According to r²SCAN+rVV10 on r²SCAN geometries, cleavage through a sheet of In on Si sites in the (100) plane of Si [Fd-3m] (1.69 In per nm² or 1 per 4 primitive cells of the plane, neutral cell, cut between atomic planes 1.36 Å apart) (remark: not checked against measurements) has a change in relaxed work of separation per In atom (bulk-to-surface segregation energy, negative if embrittling) of -1.53 eV, a relative change in relaxed cleavage energy compared with the pristine crystal of -12.9 % and a Griffith work of fracture after relaxation (both fracture surfaces together) of 2.79 J m⁻².